Crystal & Space group & System & Functional & Remark & Result \\
\hline
Ti3Sb & Pm-3n & dilute Mn solute & r²SCAN & it replaces Sb & dissolution enthalpy under solute-saturated conditions -0.06 eV; volume change of the host lattice -3.4 Å³ per solute atom; magnetic moment m of the solute -3.4 μB \\
KZn2(BO3)Cl2 & R32 & interstitial H, in the growth that favours it most & r2SCAN with HSE06 band edges & - & defect formation energy at the valence band maximum (q = +1) -1.47 eV; defect formation energy at the valence band maximum (q = 0) 2.94 eV; defect formation energy at the valence band maximum (q = -1) 5.93 eV \\
sulvanite (VCu$_{3}$S$_{4}$) & - & point defect Va$_\text{Cu}$ & r2SCAN with HSE06 band edges & - & number of unpaired spins in charge state 0 1; number of unpaired spins in charge state -1 0.00 \\
m-ZrO$_{2}$ & - & (Al$_\text{Zr}$ + C$_\text{O}$) complex & r²SCAN & - & metastable trap level E$_{t}$ − E$_{v}$ (3+/4+) 0.50 eV; metastable trap level E$_{t}$ − E$_{v}$ (0/+) 3.07 eV; metastable trap level E$_{t}$ − E$_{v}$ (-/0) 2.95 eV; metastable trap level E$_{t}$ − E$_{v}$ (2-/-) 2.60 eV; metastable trap level E$_{t}$ − E$_{v}$ (3-/2-) 2.68 eV \\
ZnIn2TeSe3 & P1 & Ho on In's site, site 1a at 0.26 0.77 0.51 & HSE06 & 4f levels left out & trap level E$_{t}$ − E$_{v}$ (0/+) 0.02 eV; trap depth E$_{c}$ − E$_{t}$ (0/+) 1.63 eV \\
NaCl-type NdN & - & (210)-oriented surface, terminated by half a plane of NdN, with NdN beneath & r²SCAN & - & E$_{vac}$ − E$_{F}$ 2.8 eV \\
Ti$_{2}$ZrPb$_{3}$O$_{9}$ & Pmm2, orthorhombic & (010)-oriented surface, terminated by half a plane of PbO, with TiO$_{2}$, PbO and ZrO$_{2}$ beneath, from the bulk band edges & r²SCAN & - & VBM depth below vacuum 5.3 eV \\
rhombohedral SbSiTe3(10-14) slab & No. 148 & terminated by Te over Te, Sb and Si, from the bulk band edges & r2SCAN+rVV10 & - & conduction band minimum below the vacuum level 4.1 eV \\
Ga$_{2}$Na$_{8}$O$_{7}$ & P2$_{1}$/c, monoclinic & - & r²SCAN & - & shortest Ga–O bond length 1.84 Å; shortest Na–O bond length 2.20 Å \\
AuAsTe$_{4}$ & C2/m, monoclinic & - & r2SCAN+rVV10 & - & formation energy from the elements 0.0 eV atom⁻¹ \\
La$_{6}$BO$_{6}$N$_{3}$ & Cmcm, orthorhombic & (010)-oriented surface, terminated by 2 O, with LaN beneath, from the bulk band edges & HSE06 & - & VBM depth below vacuum 4.8 eV \\
LuAg$_{2}$Au$_{2}$ & I4/m, tetragonal & statistically disordered mixed crystal & r²SCAN & - & V/N 19 Å3/atom \\
ε-Bi$_{2}$O$_{3}$ & Pccn, orthorhombic & point defect C$_\text{O}$, site 8e at 0.13 0.06 0.83 & HSE06 & further charges may be stable & trap level E$_{t}$ − E$_{v}$ (2-/4+) 2.51 eV; trap depth E$_{c}$ − E$_{t}$ (2-/4+) 0.76 eV \\
CuGa2AsS2 & I-4m2 & Mg on Ga's site & r2SCAN with HSE06 band edges & - & trap level E$_{t}$ − E$_{v}$ (-/0) 0.07 eV; trap depth E$_{c}$ − E$_{t}$ (-/0) 1.09 eV \\
GaAl3Sb4 & P-43m & Sb on Al's site, in the growth that favours it most & r2SCAN+rVV10 with HSE06 band edges & - & defect formation energy at the valence band maximum (q = +2) 0.36 eV; defect formation energy at the valence band maximum (q = +1) 0.83 eV; defect formation energy at the valence band maximum (q = 0) 1.69 eV; defect formation energy at the valence band maximum (q = -1) 3.18 eV \\
ordered In$_{0.5}$Ga$_{1.5}$O$_{3}$ & P-1, triclinic & point defect Ga$_\text{In}$ & DD-RSH-CAM & - & trap level E$_{t}$ − E$_{v}$ (+/2+) 0.80 eV; trap depth E$_{c}$ − E$_{t}$ (+/2+) 4.42 eV; trap level E$_{t}$ − E$_{v}$ (0/+) 1.40 eV; trap depth E$_{c}$ − E$_{t}$ (0/+) 3.82 eV \\
C15 YIr2 & Fd-3m & - & r²SCAN & - & shortest Ir–Ir bond length 2.67 Å; shortest Y–Ir bond length 3.13 Å \\
AlN & - & (B$_\text{Al}$ + H$_\text{i}$) complex & HSE06 & - & metastable trap level E$_{t}$ − E$_{v}$ (0/+) 4.36 eV; metastable trap depth E$_{c}$ − E$_{t}$ (0/+) 1.24 eV; metastable trap level E$_{t}$ − E$_{v}$ (-/0) 3.51 eV; metastable trap depth E$_{c}$ − E$_{t}$ (-/0) 2.09 eV \\
Bi$_{2}$Ca$_{4}$O$_{9}$ & P-3c1, trigonal & - & r²SCAN & - & shortest Bi–O bond length 2.07 Å; shortest Ca–O bond length 2.30 Å \\
TcKH$_{2}$F$_{8}$ & P-1, triclinic & - & r2SCAN+rVV10 & - & electron affinity E$_{EA}$ of the free-standing monolayer 6.88 eV; monolayer total magnetic moment 2 μB per formula unit; single-layer thickness (outermost atoms, center to center) 2.51 Å; interlayer spacing in the crystal 4.52 Å; closest interlayer contact distance 1.55 Å \\
Rh$_{2}$Mg$_{5}$ & P6$_{3}$/mmc, hexagonal & (0001)-oriented surface, terminated by half a plane of Mg, with 3 Mg beneath & r²SCAN & - & E$_{vac}$ − E$_{F}$ 3.4 eV \\
bixbyite In$_{2}$O$_{3}$ & Ia-3, cubic & (Mg$_\text{In}$ + Si$_\text{In}$) complex & HSE06 & shallow levels aren't counted & most negative stable charge state 0 e \\
ScAgP$_{2}$Se$_{6}$ & P-31c, trigonal & point defect As$_\text{Se}$ & r2SCAN+rVV10 with HSE06 band edges & further charges may be stable & number of unpaired spins in charge state 0 1; number of unpaired spins in charge state -1 0.00 \\
TaSe2 & R-3m & - & r2SCAN+rVV10 & - & electronic density of states N(E$_{F}$) with SO coupling 0.56 per eV per atom \\
CsOH & Pnma, orthorhombic & point defect Vac$_\text{O}$ & r2SCAN with HSE06 band edges & further charges may be stable & trap level E$_{t}$ − E$_{v}$ (0/2+) 2.89 eV; trap depth E$_{c}$ − E$_{t}$ (0/2+) 2.54 eV \\
Cd$_{2}$Mg$_{2}$TeSe$_{3}$ & C2, monoclinic & point defect F$_\text{Se}$, site 4c at 0.25 0.24 0.26, in the growth that favours it most & r2SCAN+rVV10 with HSE06 band edges & - & defect formation energy at the valence band maximum (q = +1) -0.09 eV; defect formation energy at the valence band maximum (q = 0) 2.05 eV; defect formation energy at the valence band maximum (q = -1) 3.47 eV \\
In$_{4}$Sc$_{2}$O$_{9}$ & P-3c1, trigonal & point defect H$_\text{i}$, in the growth that favours it most & r2SCAN with HSE06 band edges & further charges may be stable & defect formation energy at mid-gap 0.19 eV \\
chalcopyrite CuBS$_{2}$ & - & (110)-oriented surface, S-terminated, with CuB beneath, from the bulk band edges & HSE06 & - & VBM depth below vacuum 5.9 eV \\
V$_{0.5}$Sn$_{0.5}$O$_{2}$ & Pmma, orthorhombic & statistically disordered mixed crystal & r2SCAN+U & - & V/N 11 Å3/atom \\
Ag2RuO2F4 & C2/m & (110) surface, ending in F over Ag & r2SCAN+rVV10 & - & surface energy 0.3 J/m^2 \\
CsOH·3H2O & P21/c & (100) surface, ending in Cs over O, from the bulk band edges & HSE06 & - & conduction band minimum below the vacuum level 0.1 eV \\
brownmillerite GaMnSr$_{2}$O$_{5}$ & - & (110)-oriented surface, terminated by half a plane of Mn, with SrO beneath, from the bulk band edges & HSE06 & - & VBM depth below vacuum 5.0 eV \\